YIn₂ScO₆ in P1 was studied in r²SCAN (remark: without LO-TO splitting), where its ω_max(Γ) equals 658 cm⁻¹.

Within PBEsol, MgScPt in Cmcm (-4.5% biaxial strain in the (001) plane) (remark: without LO-TO splitting) is found to have an ω_max(Γ) of 353 cm⁻¹.